Y<sub>2</sub>TaNbO<sub>7</sub>N in P1, triclinic, two solute atoms far from each other
functional: GGA-PBE
total magnetic moment per cell: 2 μ_B
largest local magnetic moment (spin contribution): 0.495 μ_B

ZrSnS<sub>4</sub> in C2/m, monoclinic
functional: r²SCAN+rVV10
ΔH<sub>f</sub>: -1.16 eV per atom

zinc-blende gallium nitride
functional: GGA-PBEsol
theoretical VBM–CBM gap: 1.50 eV
experiment: band gap = 3.23 eV (zincblende, 298 K)

NiIn<sub>2</sub> in Fm-3m, cubic, Vac<sub>In</sub><sup>×</sup>, 24 atoms/cell
functional: GGA-PBEsol
average DOS within approximately ±0.4 eV of the Fermi level: 0.462 states/eV per atom

Pt3Au2Cu in C2/m, (100) surface, 17.3 Å film
functional: EAM (force field)
surface energy per unit area: 1.88 J m⁻²

δ′-niobium nitride(10-10) slab, 5.1 Å thick film
functional: r²SCAN+rVV10
electron work function: 3.74 eV
experiment: NbN (phase not stated): work function = 3.92 eV

Ge2SnSiO8 in P1
functional: LAK
remark: doubtful: it includes the strain energy of another functional's geometry
energy relative to the composition-weighted average of GeSiO<sub>4</sub> and GeSnO<sub>4</sub> in their C2 forms: -3.295 meV atom⁻¹

Pt2Ni in P-3m1, (0001) surface, 12.9 Å film
functional: GGA-PBEsol
total magnetic moment per atom: 0.52 Bohr magnetons per atom

B<sub>3</sub>As<sub>2</sub>Sb(100) slab in Imm2, orthorhombic, 5.2 Å thick film
functional: revPBE
electron work function: 5.21 eV

TiMo2TaS8 in Pmm2, neutral S vacancy (next to 2 Mo and 1 Ti), 24-atom cell, from the pure elements
functional: PET-OMat-S (machine-learned potential)
remark: doubtful: it includes the strain energy of another functional's geometry
E<sub>form</sub>: 2.24 eV

InAl<sub>4</sub>P<sub>3</sub>As<sub>2</sub> in Cm, monoclinic, Vac<sub>P</sub><sup>×</sup> (next to 3 Al and 1 In), 30 atoms/cell
functional: r2SCAN meta-GGA
mean outward displacement of first-shell atoms from the defect site: -0.163 Å
max. displacement of host atoms: 0.728 Å

ZrTiSi<sub>2</sub>(100) slab in Pmn2<sub>1</sub>, orthorhombic, 3.7 Å thick film
functional: SevenNet-0 (machine-learned potential)
surface energy per unit area: 1.83 J m⁻²

δ-Al3Ni2 in P-3m1, (0001) surface, 14.7 Å film
functional: PW91
surface energy per unit area: 1.78 J m⁻²

Ca<sub>2</sub>TeSe in P4/mmm, tetragonal
functional: PET-OMat-S (machine-learned potential)
average volume per atom: 29.8 Å³ per atom

α-lithium oxide(111) slab, 13.4 Å thick film
functional: rigid-ion Morse (force field)
surface energy per unit area: 0.65 J m⁻²

Sc<sub>4</sub>SeTe<sub>5</sub>, 2D sheet
functional: GGA-PBE
electron affinity: 4.83 eV